{"formula": "Y5Th3Rh8", "sg": "Pm-3m", "xc": "r2SCAN+rVV10", "calculated VBM–CBM gap [eV]": 0.00}
{"formula": "CdPd₅P", "sg": "P4/mmm, no. 123", "xc": "r²SCAN", "calculated VBM–CBM gap [eV]": 0.00}
{"formula": "AlIr₂Si₃", "sg": "Pn-3m, no. 224", "xc": "r²SCAN", "calculated VBM–CBM gap [eV]": 0.00}
{"formula": "BeZnS₂", "sg": "Pna2₁, no. 33", "xc": "HSE06", "calculated VBM–CBM gap [eV]": 4.66}
{"formula": "AgBaSb", "sg": "P4/nmm, no. 129", "xc": "r2SCAN+rVV10", "calculated VBM–CBM gap [eV]": 0.00}
{"formula": "Cu₂PbSiS₄", "sg": "Pmn2₁, no. 31", "xc": "HSE06", "calculated VBM–CBM gap [eV]": 2.15, "experiment": "Cu2PbSiS4 (α, trigonal): band gap = 1.69 eV"}
{"formula": "Pb₂BrF₃", "sg": "P-3m1, no. 164", "xc": "HSE06", "calculated VBM–CBM gap [eV]": 5.03}
{"formula": "BiI₂O₆Cl", "sg": "P-3, no. 147", "xc": "HSE06", "calculated VBM–CBM gap [eV]": 3.68}
{"formula": "BaCaH4", "sg": "Pmc21", "xc": "HSE06", "calculated VBM–CBM gap [eV]": 3.82}
{"formula": "Sc2GeBr2", "sg": "R-3m", "xc": "HSE06", "calculated VBM–CBM gap [eV]": 0.32}
{"formula": "Ag3NbS4", "sg": "P-43m", "xc": "HSE06", "calculated VBM–CBM gap [eV]": 2.56}
{"formula": "Hg₂Mg", "sg": "I4/mmm, no. 139", "xc": "r²SCAN", "calculated VBM–CBM gap [eV]": 0.00, "experiment": "band gap = 0 eV (tI6 (MoSi2), a metal, no gap)"}
{"formula": "scheelite-type bismuth orthoarsenate", "xc": "HSE06", "calculated VBM–CBM gap [eV]": 4.40}
{"formula": "IrBaGe₃", "sg": "I4mm, no. 107", "xc": "r2SCAN+rVV10", "calculated VBM–CBM gap [eV]": 0.00}
{"formula": "bismuth(III) chloride", "sg": "Pnma, no. 62", "xc": "r2SCAN+rVV10", "calculated VBM–CBM gap [eV]": 3.65}
{"formula": "magnesium tellurite", "sg": "Pnma, no. 62", "xc": "HSE06", "calculated VBM–CBM gap [eV]": 4.64}
{"formula": "PbRhLi₂", "sg": "F-43m, no. 216", "xc": "r2SCAN+rVV10", "calculated VBM–CBM gap [eV]": 0.00}
{"formula": "SnCs₂Cl₄", "sg": "Fmm2, no. 42", "xc": "HSE06", "calculated VBM–CBM gap [eV]": 2.45}
{"formula": "SnOBr2", "sg": "C2/m", "xc": "DD-r2SCANH with spin-orbit coupling", "calculated VBM–CBM gap [eV]": 2.90}
{"formula": "AlScCO", "sg": "R-3m, no. 166", "xc": "HSE06", "calculated VBM–CBM gap [eV]": 1.20}
{"formula": "barium gallate", "sg": "P2₁, no. 4", "xc": "HSE06", "calculated VBM–CBM gap [eV]": 4.95}
{"formula": "VLaSr₂O₆", "sg": "Cmc2₁, no. 36", "xc": "HSE06", "calculated VBM–CBM gap [eV]": 4.11}
{"formula": "Al₂ThAs₂Te₂", "sg": "P-3m1, no. 164", "xc": "HSE06+D3", "calculated VBM–CBM gap [eV]": 0.96}
{"formula": "AcIr", "sg": "Cmcm", "case": "no spin", "xc": "r2SCAN+rVV10", "calculated VBM–CBM gap [eV]": 0.00}
{"formula": "HfAg₂Cl₆", "sg": "P-31m, no. 162", "xc": "r2SCAN+rVV10", "calculated VBM–CBM gap [eV]": 3.00}
{"formula": "Ir4Cd2B3", "sg": "Pmm2", "xc": "r2SCAN+rVV10", "calculated VBM–CBM gap [eV]": 0.00}
{"formula": "AsClF₄", "sg": "Imm2, no. 44", "xc": "HSE06", "calculated VBM–CBM gap [eV]": 5.69}
{"formula": "LaCBr", "sg": "C2/m, no. 12", "xc": "r2SCAN+rVV10", "calculated VBM–CBM gap [eV]": 0.00, "experiment": "band gap = 0 eV (Gd2C2I2 type, a metal, no gap)"}
{"formula": "BaIn2Te4", "sg": "P4/nbm", "xc": "HSE06", "calculated VBM–CBM gap [eV]": 1.49}
{"formula": "SrBNCl₂", "sg": "P-3m1, no. 164", "xc": "GW (G₀W₀@r2SCAN)", "calculated VBM–CBM gap [eV]": 6.01}
{"formula": "Pd₂Ni₂As₃Te₂", "sg": "R3m, no. 160", "xc": "r²SCAN", "calculated VBM–CBM gap [eV]": 0.00}
{"formula": "Be₃LaKO₅", "sg": "P321, no. 150", "xc": "HSE06", "calculated VBM–CBM gap [eV]": 1.61}